{"formula": "adsorbed Ta(CH3O)4(NH) species on the N-terminated (10-11) facet of ε-phase TaN", "xc": "rev-vdW-DF2", "Ta-N bond length within the adsorbate [Å]": 2.24}